Simulation summary

## amorphous hydrogenated silicon-rich nitride (SiN:H) with 13 atomic percent hydrogen (simulation cell Si₅₂N₅₆H₁₆), reaction Si-H + HF → Si-F + H2 of one molecule with one Si-H bond, at one 1.49 Å bond picked for a low transition state, with the attacked Si bonded to 1 H, 2 N and 1 Si, and the leaving H to 1 Si, with the molecule beside it, before it reacts
r2SCAN+rVV10 results
remark: the glass is a bond-switching model
atoms-in-molecules (AIM) charge on the Si undergoing attack: 2.30 e
atoms-in-molecules (AIM) net charge of the leaving hydrogen: -0.65 e
Bader charge of the fluorine from the molecule: -0.82 e
Bader charge on the transferred H atom: 0.74 e